DFT results

YAuO2 [P63/mmc]
functional: r²SCAN
electron effective mass: 0.49 m_e

VWMo2 [P4/mmm]
functional: r²SCAN
reflectivity (450 nm): 57 %
reflectivity (550 nm): 56 %
reflectivity (633 nm): 59 %
reflectivity (650 nm): 60 %

YNi2Ge3 [I4/mmm]
functional: r²SCAN
absorption cross section per unit volume of a small sphere in water from 400 to 700 nm: 16 μm²/μm³
absorption cross section per unit volume of a small sphere in water from 700 to 1350 nm: 6.8 μm²/μm³

Mg2Ni3Ge2 [R3m]
functional: r²SCAN
interband part of Im ε(ω) at a photon energy of 3 eV: 8.6
interband part of Im ε(ω) at a photon energy of 5 eV: 6.4

YPdAuSn [F-43m], 197Au Mössbauer spectrum
functional: r²SCAN
ΔE_Q(Au): 0.00 mm/s

CaGaF5 [C2/c]
functional: r²SCAN
B_0: 83 GPa

Pd6Sn2Ge [P-62m]
functional: r²SCAN
reflectivity (450 nm): 56 %
reflectivity (550 nm): 61 %
reflectivity (633 nm): 57 %
reflectivity (650 nm): 56 %

SrFe2F6 [C2/m]
functional: r2SCAN+U
density-of-states mass of conduction electrons: 0.62 m_e
electron effective density of states (Nc) at room temperature: 1.2e+19 cm⁻³
energy difference from the first conduction band to the next with the same spin: 0.59 eV
hole DOS effective mass: 34 m_e
300 K effective density of valence-band states N_V: 4.9e+21 cm⁻³
energy separation to the next valence band of the same spin: 0.06 eV

ScMg3Zn8 [R3m]
functional: r²SCAN
formation energy: -0.2 eV atom⁻¹

BaMoF6 [P-1]
functional: HSE06
maximum absolute local magnetic moment on Mo (atomic-sphere integration): 1.09 Bohr magnetons

CeTm3S6 [P21/m]
functional: r²SCAN
mean Bader charge on cerium atoms: 1.90 e
mean Bader charge on thulium atoms: 1.99 e
mean Bader charge on sulfur atoms: -1.31 e

LaCu2Sb2O4S2 [I4/mmm]
functional: r2SCAN+rVV10
S NQCC (absolute value): 7.08 MHz
maximum sulfur nuclear quadrupole resonance (NQR) frequency: 3.54 MHz